Simulation summary

[DFT (PBEsol)] NiPt3Co4 intermetallic [C222, #21]: mean atomic volume = 12 Å^3/atom